crystal  symmetry  method  result
Hf4InGe7  I-4m2  r2SCAN meta-GGA  Hf 5d PDOS per atom integrated over occupied states 3.3; Hf 5d-band center vs. EF (occupied states) -2.93 eV; In 5s PDOS per atom integrated over occupied states 1.0; In 5s-band center vs. EF (occupied states) -6.42 eV; In 5p PDOS per atom integrated over occupied states 2.0; In 5p-band center vs. EF (occupied states) -4.52 eV
tetragonal RuPd12Pt3  P4/mmm, no. 123  r2SCAN meta-GGA  Ru 4d PDOS per atom integrated over occupied states 7.0; Ru 4d-band center vs. EF (occupied states) -2.91 eV; Pd 4d PDOS per atom integrated over occupied states 9.2; Pd 4d-band center vs. EF (occupied states) -2.74 eV; Pt 5d PDOS per atom integrated over occupied states 9.0; Pt 5d-band center vs. EF (occupied states) -2.89 eV
monoclinic C7H6O3S  P21/c, no. 14  r²SCAN+rVV10  C 2p PDOS per atom integrated over occupied states 2.5; occupied C 2p band center relative to the valence band maximum -5.54 eV; H 1s PDOS per atom integrated over occupied states 0.7; occupied H 1s band center relative to the valence band maximum -5.89 eV; O 2p PDOS per atom integrated over occupied states 4.3; occupied O 2p band center relative to the valence band maximum -4.37 eV
Ba3Al2As4  C2/c  r²SCAN+rVV10  Ba 5p PDOS per atom integrated over occupied states 6.0; occupied Ba 5p band center relative to the valence band maximum -13.31 eV; Al 3p PDOS per atom integrated over occupied states 1.9; As 4s PDOS per atom integrated over occupied states 1.6; occupied As 4s band center relative to the valence band maximum -9.97 eV; As 4p PDOS per atom integrated over occupied states 4.5
monoclinic CsYGeSe3  P21/m, no. 11  r²SCAN+rVV10  Cs 5p PDOS per atom integrated over occupied states 6.0; occupied Cs 5p band center relative to the valence band maximum -8.57 eV; Y 4d PDOS per atom integrated over occupied states 1.8; Ge 4s PDOS per atom integrated over occupied states 1.7; occupied Ge 4s band center relative to the valence band maximum -7.19 eV; Ge 4p PDOS per atom integrated over occupied states 2.1
monoclinic BiMn3(BO3)4  C2, no. 5  r²SCAN+U  Bi 6s PDOS per atom integrated over occupied states 1.9; occupied Bi 6s band center relative to the valence band maximum -8.74 eV; Bi 6p PDOS per atom integrated over occupied states 1.2; occupied Bi 6p band center relative to the valence band maximum -4.63 eV; Mn 3d PDOS per atom integrated over occupied states 4.9; occupied Mn 3d band center relative to the valence band maximum -3.73 eV
HfTa3C2  P-3m1  r2SCAN meta-GGA  Hf 5d PDOS per atom integrated over occupied states 3.0; Hf 5d-band center vs. EF (occupied states) -2.45 eV; Ta 5d PDOS per atom integrated over occupied states 3.8; Ta 5d-band center vs. EF (occupied states) -2.61 eV; C 2p PDOS per atom integrated over occupied states 3.3; C 2p-band center vs. EF (occupied states) -4.24 eV
La2(CN2)NCl  Cmmm  r2SCAN meta-GGA  La 5d PDOS per atom integrated over occupied states 1.5; occupied La 5d band center relative to the valence band maximum -3.00 eV; La 4f PDOS per atom integrated over occupied states 0.2; occupied La 4f band center relative to the valence band maximum -1.75 eV; C 2p PDOS per atom integrated over occupied states 1.9; occupied C 2p band center relative to the valence band maximum -5.82 eV
BiSb  R-3m  r²SCAN+rVV10  Sb 5p PDOS per atom integrated over occupied states 3.2; Sb 5p-band center vs. EF (occupied states) -3.04 eV
C10H15ClN4O4  P21  r²SCAN+rVV10  N 2p PDOS per atom integrated over occupied states 2.9; occupied N 2p band center relative to the valence band maximum -5.69 eV; Cl 3p PDOS per atom integrated over occupied states 5.1; occupied Cl 3p band center relative to the valence band maximum -3.15 eV
RbBiCr2O8  Pnna  r2SCAN meta-GGA  Rb 4p PDOS per atom integrated over occupied states 6.0; occupied Rb 4p band center relative to the valence band maximum -7.98 eV; Bi 6s PDOS per atom integrated over occupied states 1.7; occupied Bi 6s band center relative to the valence band maximum -7.49 eV; Bi 6p PDOS per atom integrated over occupied states 1.1; occupied Bi 6p band center relative to the valence band maximum -3.72 eV
monoclinic C2H4Li2N2O6S  P21/c, no. 14  r²SCAN+rVV10  H 1s PDOS per atom integrated over occupied states 0.4; occupied H 1s band center relative to the valence band maximum -6.76 eV; S 3p PDOS per atom integrated over occupied states 1.5; occupied S 3p band center relative to the valence band maximum -7.19 eV
monoclinic Li2AgPaSe4  P2/m, no. 10  r2SCAN meta-GGA  Ag 4d PDOS per atom integrated over occupied states 9.8; occupied Ag 4d band center relative to the valence band maximum -3.62 eV; Pa 6d PDOS per atom integrated over occupied states 2.7; Pa 5f PDOS per atom integrated over occupied states 1.7; occupied Pa 5f band center relative to the valence band maximum -1.90 eV; Se 4p PDOS per atom integrated over occupied states 4.6
hexagonal Zr5FeSb3  P63/mcm, no. 193  r2SCAN meta-GGA  Sb 5p PDOS per atom integrated over occupied states 3.6; Sb 5p-band center vs. EF (occupied states) -3.73 eV
tetragonal Sc2CoAuC  P4/mmm, no. 123  r2SCAN meta-GGA  C 2p PDOS per atom integrated over occupied states 3.6; C 2p-band center vs. EF (occupied states) -3.80 eV
monoclinic La4SnGeTe2  P2/m, no. 10  r²SCAN+rVV10  Te 5s PDOS per atom integrated over occupied states 1.6; Te 5s-band center vs. EF (occupied states) -11.32 eV; Te 5p PDOS per atom integrated over occupied states 4.5; Te 5p-band center vs. EF (occupied states) -3.06 eV